Relaxed structures from a DFT study of the recoil ejection of H from the surface of initially bare Si(100), with buckled dimers (p(2×2)), then modified (added H: 8.5 per nm²)

They can include metastable forms, forms that only their symmetry keeps from distorting, and reference structures, such as a clean host or a free molecule. Many lattices were held, and may come from another functional. Learned potentials proposed many of the starting structures, and made any amorphous part.

A slab (26 H and 56 Si atoms), relaxed in r2SCAN with the first 32 atoms held:
82
Lattice="10.8715 0 0 0 10.8715 0 0 0 24.3" pbc="T T F"
H 0.814 0.797 2.007
H 6.227 0.815 2
H 1.92 1.904 2.007
H 7.338 1.927 2
H 3.515 3.532 2.007
H 8.969 3.509 2
H 4.622 4.638 2.007
H 10.08 4.62 2
H 6.25 6.233 2.007
H 0.791 6.251 2
H 7.356 7.339 2.007
H 1.903 7.362 2
H 3.533 8.945 2
H 8.951 8.968 2.007
H 4.644 10.056 2
H 10.057 10.074 2.007
Si 0 0 2.929
Si 5.436 0 2.929
Si 2.718 2.718 2.929
Si 8.154 2.718 2.929
Si 0 5.436 2.929
Si 5.436 5.436 2.929
Si 2.718 8.154 2.929
Si 8.154 8.154 2.929
Si 4.077 1.359 4.287
Si 9.513 1.359 4.287
Si 1.359 4.077 4.287
Si 6.795 4.077 4.287
Si 4.077 6.795 4.287
Si 9.513 6.795 4.287
Si 1.359 9.513 4.287
Si 6.795 9.513 4.287
Si 8.133 0.021 5.642
Si 5.463 2.691 5.645
Si 10.865 2.736 5.644
Si 8.156 5.422 5.644
Si 2.695 5.459 5.645
Si 0.025 8.129 5.642
Si 5.417 8.161 5.644
Si 2.732 10.869 5.644
Si 4.078 4.075 6.916
Si 9.514 9.511 6.914
Si 1.383 1.387 6.962
Si 9.511 4.079 7.041
Si 6.766 6.77 6.963
Si 4.075 9.514 7.041
Si 6.799 1.355 7.084
Si 1.358 6.796 7.084
Si 0.003 0.004 8.23
Si 8.15 8.15 8.23
Si 2.76 2.76 8.299
Si 5.394 5.394 8.299
Si 8.183 2.726 8.451
Si 10.842 5.428 8.451
Si 2.726 8.183 8.451
Si 5.427 10.842 8.451
Si 9.592 1.284 9.717
Si 4.031 1.395 9.731
Si 1.395 4.031 9.731
Si 6.759 4.122 9.731
Si 4.122 6.759 9.731
Si 9.433 6.869 9.717
Si 6.869 9.433 9.716
Si 1.284 9.592 9.717
Si 2.212 0.503 10.946
Si 0.504 2.211 10.945
Si 7.65 5.941 10.946
Si 5.942 7.649 10.945
Si 10.363 8.662 10.93
Si 8.661 10.363 10.929
Si 5.527 2.626 11.059
Si 2.621 5.532 11.059
H 6.499 1.655 11.64
H 1.646 6.507 11.626
H 4.853 3.301 12.197
H 3.286 4.866 12.207
H 2.575 0.121 12.342
H 0.122 2.573 12.341
H 8.032 5.578 12.342
H 5.58 8.03 12.341
H 10.727 8.298 12.329
H 8.297 10.727 12.329
